First-principles data

According to hybrid DFT (HSE06), V_O + H near the interface of a-Al2O3 on bixbyite In2O3(001) (depth into In2O3 (bixbyite) from interface 1: 7.3 Å) (remark: one site in one model; the passivant doesn't stay bonded at the defect; its depth differs with its charge; not checked against measurements) has a passivation reaction energy (negative if exothermic) exchanging atoms with H2 molecules (Fermi level at mid-gap of bixbyite In2O3) of -1.47 eV.
At the DFT (r2SCAN) level, a C dangling bond (backed by three Si) with added H near the interface of SiO2 on the polar faces of 4H-SiC (0.9 Å into the 4H-SiC from interface 2, the C face, (000-1), of 4H-SiC against SiO2) (remark: one site in one model; a lower structure may be missing; the same calculation in HSE06 missed its lab check) shows a passivation reaction energy (negative if exothermic) exchanging atoms with H2 molecules (Fermi level at mid-gap of 4H-SiC) of -2.04 eV.
At the hybrid DFT (HSE06) level, near-interface Hf_In plus H in an a-HfO2/a-In2O3 stack (at a depth of 3.0 Å in amorphous In2O3 from interface 1) (remark: one site in one model; includes a wider rearrangement of the stack; not checked against measurements) shows a passivation reaction energy (negative if exothermic) exchanging atoms with H2 molecules (Fermi level at mid-gap of amorphous In2O3) of -2.63 eV.
At the hybrid DFT (HSE06) level, near-interface Sn_Ga plus H in an a-Al2O3/a-InGa3Zn2O8 stack (at a depth of 6.3 Å in amorphous InGa3Zn2O8 from interface 1) (remark: one site in one model; includes a wider rearrangement of the stack; its depth differs with its charge; not checked against measurements) shows a passivation reaction energy (negative if exothermic) exchanging atoms with H2 molecules (Fermi level at mid-gap of amorphous InGa3Zn2O8) of -2.02 eV.
According to hybrid DFT (HSE06), O vacancy with 2 added H atoms near the amorphous HfO2/amorphous In3GaZn2O8 interface (at a depth of 0.5 Å in amorphous In3GaZn2O8 from interface 1) (remark: one site in one model; a lower structure may be missing; the passivant doesn't stay bonded at the defect; a nearby site is lower; a lower state of another sort isn't counted; includes a wider rearrangement of the stack; not checked against measurements) has a passivation reaction energy (negative if exothermic) exchanging atoms with H2 molecules (Fermi level at mid-gap of amorphous In3GaZn2O8) of -1.92 eV.
At the HISS level, V_O + H near the interface of a-SiO2 on a-InGaZnO4 (model 2) (at a depth of 3.2 Å in amorphous InGaZnO4 from interface 1) (remark: one site in one model; a nearby site is lower; a lower state of another sort isn't counted; a lower structure may be missing; the passivant doesn't stay bonded at the defect; includes a wider rearrangement of the stack; an unsure charge correction; not checked against measurements) shows a passivation reaction energy (negative if exothermic) exchanging atoms with H2 molecules (Fermi level at mid-gap of amorphous InGaZnO4) of -3.49 eV.
According to DFT (r2SCAN), oxygen vacancy with incorporated hydrogen near the interface between amorphous HfO2 and the amorphous InGaZn4O7 beneath it (at a depth of 2.7 Å in amorphous InGaZn4O7 from interface 1) (remark: one site in one model; includes a wider rearrangement of the stack; a lower structure may be missing; the passivant doesn't stay bonded at the defect; not checked against measurements) has a passivation reaction energy (negative if exothermic) exchanging atoms with H2 molecules (Fermi level at mid-gap of amorphous InGaZn4O7) of -1.29 eV.
According to HISS, O vacancy with 2 added H atoms near the amorphous Al2O3/amorphous InGaZnO4 interface (at a depth of 0.6 Å in amorphous Al2O3 from interface 1) (remark: one site in one model; a lower structure may be missing; the passivant doesn't stay bonded at the defect; not checked against measurements) has a passivation reaction energy (negative if exothermic) exchanging atoms with H2 molecules (Fermi level at mid-gap of amorphous InGaZnO4) of -2.89 eV.